[mTASK] monoclinic Ge1 Mg2 O4 (No. 12), lattice fixed to that of Mg2SnO4 (remark: doubtful: a control may not isolate what it is meant to, or may not be quite as described): average electron effective mass = 0.41 m₀
[DFT-LDA] rhombohedral Ag3 F7 Sn1 (No. 160): average electron effective mass = 0.44 m₀
[r2SCAN+rVV10] Ti2SnZrS8 (P3m1): average electron effective mass = 0.91 m₀
[MGGAC] tetragonal Mg2 Pb2 Se5 Sn1 (No. 139): average electron effective mass = 0.16 m₀
[vdW-DF-cx] tetragonal Bi4 Br2 Ru1 (No. 87), biaxially strained by +1% in the (110) plane (remark: doubtful: the cells may differ in a second way, such as a distortion that only some of them made, so their differences needn't come from the stated change): average electron effective mass = 0.53 m₀
[vdW-DF2] rhombohedral Al3 Ga3 Sb7 Sc1 (No. 160) (remark: doubtful: the gap is so narrow that the bands may be inverted): average electron effective mass = 0.05 m₀
[DFT (PBEsol)] α-B (R-3m), +0.8% biaxial strain in the (11-20) plane: average electron effective mass = 0.66 m₀; vs measured: unstrained B (β-rhombohedral, R-3m): electron mass = 4.5 m_e
[rVV10] C14H12O8S4 (P-1), +0.5% uniaxial strain along [001] (remark: doubtful: the cell isn't fully relaxed): average electron effective mass = 3.16 m₀
[r2SCAN meta-GGA] tetragonal Mo1 O4 Sr1 (No. 140): average electron effective mass = 1.18 m₀
[r2SCAN+D3(BJ)] triclinic C4H5N3O5 (No. 2), biaxially strained by -3.6% in the (001) plane (remark: doubtful): average electron effective mass = 5.29 m₀
[DFT (PBEsol)] orthorhombic ordered Ta0.5Nb0.5N (No. 44), biaxially strained by -2% in the (001) plane (remark: doubtful: the gap is so narrow that the bands may be inverted): average electron effective mass = 0.40 m₀
[rSCAN] tetragonal O2 Zr1 (No. 137): average electron effective mass = 0.83 m₀